Computed values

GGA-PBEsol predicts that orthorhombic TiSi₂O₆ (C222) has a harmonic average of the effective mass of holes over crystal directions of 2.117 mₑ.